With r2SCAN+D4, we obtain for ScI<sub>2</sub> (scandium(II) iodide) [P-3m1, No. 164] an energy of formation of -1.29 eV/atom.